Calculated properties

the Σ5 (210) symmetric tilt grain boundary about the [001] axis in L12 Al₃Sc, with Mn substituting for Sc (0.89 solutes per nm² of boundary) was studied in DFT (r2SCAN) (remark: not checked against measurements), where its segregation energy relative to the equivalent site in bulk Al₃Sc (negative if bound), most stable site equals -0.33 eV.